Na3Bi2MnS6 (space group C2/m, #12) by r2SCAN meta-GGA => average Bader charge of Na 0.86 e, average Bader charge of Bi 1.38 e, average Bader charge of Mn 1.38 e, average Bader charge of S -1.12 e
Zr9Mo4Ir (space group P6_3/mmc, #194) by r2SCAN meta-GGA => volume-normalised absorption cross-section of a small spherical particle in water over 400–700 nm 12 μm²/μm³, volume-normalised absorption cross-section of a small spherical particle in water over 700–1350 nm 3.6 μm²/μm³
Rb3Ag3MgBr8 (space group R-3m, #166) by r²SCAN+rVV10 => energy above the convex hull 63 meV atom⁻¹, E_coh per atom 2.97 eV/atom, mass density 4.38 g cm⁻³
Sr6Zn5Al (space group Cmmm) by r2SCAN meta-GGA => nearest-neighbour Sr–Zn distance 3.32 Å, nearest-neighbour Sr–Al distance 3.39 Å